## In6P2AsSb3 in Pmm2, orthorhombic, neutral As(P) center (site 2 of 2), 24-atom supercell
r2SCAN meta-GGA results
mean outward relaxation of the nearest neighbours around the defect: 0.059 Å
largest displacement magnitude among host-lattice atoms: 0.067 Å

## VB3 in C2/m, monoclinic, neutral Va(B) center (3-fold site), 24-atom supercell
r2SCAN meta-GGA results
mean outward relaxation of the nearest neighbours around the defect: -0.009 Å
largest displacement magnitude among host-lattice atoms: 0.068 Å

## AlPd2Ba in R-3m, rhombohedral, neutral Vac(Pd) center, 52-atom supercell
r2SCAN meta-GGA results
mean outward relaxation of the nearest neighbours around the defect: -0.040 Å
largest displacement magnitude among host-lattice atoms: 0.172 Å

## Sc3Te4 in Cmmm, orthorhombic, neutral Vac(Te) center (4-fold site), 28-atom supercell
r2SCAN meta-GGA results
mean outward relaxation of the nearest neighbours around the defect: 0.052 Å
largest displacement magnitude among host-lattice atoms: 0.068 Å

## K2SrCr2O8 in R-3m, neutral Sr vacancy, 52-atom cell
r2SCAN meta-GGA results
remark: doubtful: the cell's symmetry or starting geometry may have kept it from a lower structure
mean outward relaxation of the nearest neighbours around the defect: 0.116 Å
largest displacement magnitude among host-lattice atoms: 0.116 Å

## ZnSi3O7 in Cc, monoclinic, neutral Si(Zn) center, 44-atom supercell
r2SCAN meta-GGA results
mean outward relaxation of the nearest neighbours around the defect: -0.023 Å
largest displacement magnitude among host-lattice atoms: 0.386 Å

## SnRu2Zr in P4/mmm, tetragonal, neutral Vac(Sn) center, 32-atom supercell
r2SCAN meta-GGA results
mean outward relaxation of the nearest neighbours around the defect: 0.030 Å
largest displacement magnitude among host-lattice atoms: 0.107 Å

## Ga5ZnAg6 in C2/m, monoclinic, neutral Ga(Ag) center (site 2 of 2), 36-atom supercell
r2SCAN meta-GGA results
mean outward relaxation of the nearest neighbours around the defect: 0.016 Å
largest displacement magnitude among host-lattice atoms: 0.139 Å

## Cu8CaAs4 in I4/m, tetragonal, neutral Vac(Cu) center (11-fold site), 26-atom supercell
r2SCAN meta-GGA results
mean outward relaxation of the nearest neighbours around the defect: -0.036 Å
largest displacement magnitude among host-lattice atoms: 0.179 Å

## La8AsTe4S3 in R-3m, rhombohedral, neutral Vac(La) center (next to 1 As, 2 S and 3 Te), 32-atom supercell
r2SCAN meta-GGA results
mean outward relaxation of the nearest neighbours around the defect: 0.019 Å
largest displacement magnitude among host-lattice atoms: 0.117 Å

## Ba3OS2 in P-3m1, trigonal, neutral Vac(S) center, 24-atom supercell
r2SCAN meta-GGA results
mean outward relaxation of the nearest neighbours around the defect: 0.058 Å
largest displacement magnitude among host-lattice atoms: 0.119 Å

## Heusler AlCu2Sc, neutral Al(Cu) center, 32-atom supercell
r2SCAN meta-GGA results
mean outward relaxation of the nearest neighbours around the defect: 0.065 Å
largest displacement magnitude among host-lattice atoms: 0.072 Å

## Mo2W3Ta2 in C2/m, monoclinic, neutral Mo(Ta) center, 28-atom supercell
r2SCAN meta-GGA results
remark: doubtful: the result may have an error that comes from the set-up or the analysis
mean outward relaxation of the nearest neighbours around the defect: -0.012 Å

## Hg2BeTe3 in P3m1, trigonal, neutral Vac(Hg) center (site 1 of 4), 36-atom supercell
r2SCAN meta-GGA results
mean outward relaxation of the nearest neighbours around the defect: -0.343 Å
largest displacement magnitude among host-lattice atoms: 0.370 Å

## PdAu7Ag4 in P-1, neutral Pd-on-Ag antisite (next to 3 Ag, 8 Au and 1 Pd), 24-atom cell
r2SCAN meta-GGA results
mean outward relaxation of the nearest neighbours around the defect: -0.013 Å
largest displacement magnitude among host-lattice atoms: 0.023 Å

## ordered Sn0.0625Ge0.875Si0.0625 in P3m1, trigonal, neutral Si(Sn) center, 64-atom supercell
r2SCAN meta-GGA results
mean outward relaxation of the nearest neighbours around the defect: -0.171 Å
largest displacement magnitude among host-lattice atoms: 0.222 Å

## HfTeHI in R3m, rhombohedral, neutral Te(I) center, 28-atom supercell
r²SCAN+D3(BJ) results
mean outward relaxation of the nearest neighbours around the defect: -0.010 Å
largest displacement magnitude among host-lattice atoms: 0.050 Å

## ordered Ge0.5625Si0.4375 in Pmm2, orthorhombic, neutral Vac(Ge) center (site 6 of 9), 32-atom supercell
r2SCAN meta-GGA results
remark: doubtful: a label or description may not fit the structure that was computed
mean outward relaxation of the nearest neighbours around the defect: -0.603 Å
largest displacement magnitude among host-lattice atoms: 2.263 Å

## KAs in P212121, orthorhombic, neutral Vac(K) center (5-fold site), 32-atom supercell
r2SCAN meta-GGA results
mean outward relaxation of the nearest neighbours around the defect: 0.024 Å
largest displacement magnitude among host-lattice atoms: 0.328 Å

## Sn2CdS3 in Imm2, orthorhombic, neutral Vac(Cd) center, 30-atom supercell
r²SCAN+rVV10 results
mean outward relaxation of the nearest neighbours around the defect: 0.485 Å
largest displacement magnitude among host-lattice atoms: 0.593 Å

## Pd9MoMg2 in P4/mmm, tetragonal, neutral Pd(Mo) center, 48-atom supercell
r2SCAN meta-GGA results
mean outward relaxation of the nearest neighbours around the defect: 0.043 Å
largest displacement magnitude among host-lattice atoms: 0.046 Å

## ordered Hf0.875Ti0.125C in C2/m, monoclinic, neutral Vac(C) center (site 3 of 3), 32-atom supercell
r2SCAN meta-GGA results
mean outward relaxation of the nearest neighbours around the defect: 0.074 Å
largest displacement magnitude among host-lattice atoms: 0.096 Å

## carborundum in Imm2, orthorhombic, neutral Si(C) center (site 3 of 3), 30-atom supercell
r2SCAN meta-GGA results
mean outward relaxation of the nearest neighbours around the defect: 0.288 Å
largest displacement magnitude among host-lattice atoms: 0.518 Å

## Zr4Bi3 in I-43d, neutral Bi vacancy, 28-atom cell
r2SCAN meta-GGA results
mean outward relaxation of the nearest neighbours around the defect: -0.355 Å
largest displacement magnitude among host-lattice atoms: 1.964 Å

## ordered Ga0.25Al0.75As0.625Sb0.375 in Cm, monoclinic, neutral Vac(Sb) center (site 2 of 3), 48-atom supercell
r2SCAN meta-GGA results
mean outward relaxation of the nearest neighbours around the defect: -0.344 Å
largest displacement magnitude among host-lattice atoms: 0.586 Å

## Cu2GeSeTe2 in Cmc21, orthorhombic, neutral Vac(Se) center, 36-atom supercell
r2SCAN meta-GGA results
mean outward relaxation of the nearest neighbours around the defect: 0.004 Å
largest displacement magnitude among host-lattice atoms: 0.541 Å

## C2BiO3 in C2/m, neutral O vacancy (1-fold site), 36-atom cell
r²SCAN+D3(BJ) results
mean outward relaxation of the nearest neighbours around the defect: -0.269 Å
largest displacement magnitude among host-lattice atoms: 0.586 Å

## ZnCu2O4 in R3m, rhombohedral, neutral Vac(O) center (site 1 of 4), 28-atom supercell
r2SCAN meta-GGA results
mean outward relaxation of the nearest neighbours around the defect: 0.168 Å
largest displacement magnitude among host-lattice atoms: 0.508 Å

## Al5InP4Sb2 in P3m1, trigonal, neutral Vac(Al) center (site 1 of 5), 48-atom supercell
r2SCAN meta-GGA results
mean outward relaxation of the nearest neighbours around the defect: -0.028 Å
largest displacement magnitude among host-lattice atoms: 0.171 Å

## Rh2MnTi3 in P4/mmm, tetragonal, neutral Vac(Mn) center, 24-atom supercell
r2SCAN meta-GGA results
mean outward relaxation of the nearest neighbours around the defect: -0.036 Å
largest displacement magnitude among host-lattice atoms: 0.063 Å

## Pt4TiS3Se7 in P3m1, trigonal, neutral Vac(Se) center (site 1 of 7), 45-atom supercell
r²SCAN+D3(BJ) results
mean outward relaxation of the nearest neighbours around the defect: -0.002 Å
largest displacement magnitude among host-lattice atoms: 0.137 Å

## copper(I) tetrathiophosphate in P-43m, cubic, neutral Vac(Cu) center, 32-atom supercell
r2SCAN meta-GGA results
mean outward relaxation of the nearest neighbours around the defect: -0.067 Å
largest displacement magnitude among host-lattice atoms: 0.106 Å